Calculated properties

Within harmonic transition-state theory on rev-vdW-DF2, dissociation of adsorbed CH2C(CH2)NH2 into CH2C(CH2)NH* and H* on Si-terminated CoSi2(111) (remark: this method missed its lab check on barriers) is found to have a lg(k_fwd/s⁻¹) at 200 °C of 5.0, a lg(k_fwd/s⁻¹) at 300 °C of 6.4, a lg(k_fwd/s⁻¹) at 400 °C of 7.3 and a log₁₀(k_−1/s⁻¹), reverse step, per site with θ = 1 for each reacting adsorbate, T = 300 °C of 4.2.
hydrolysis of the Al–O bond in the Al2O3 cluster model AlF2(H2O)-OAl(OH)2(H2O) by H2O in aqueous solution (3 further explicit waters, in pure water, hydrolysis) was studied in ωB97M-V/C-PCM//B3LYP-D4 (remark: this method missed its lab check; includes the metal's uptake of water; the metal may hold too few waters; forms with a further bridge, which can be much lower, were left out), where its G_rel of the reactant complex (RC) at 25 °C, with the infinitely separated reactants set to zero equals -57.1 kJ/mol, its Gibbs energy of activation Δ‡G from separated reactants (aluminum–oxygen bond cleavage, T = 25 °C) equals -0.1 kJ/mol and its free energy of the product complex with respect to the isolated reactants at 25 °C equals -16.7 kJ/mol.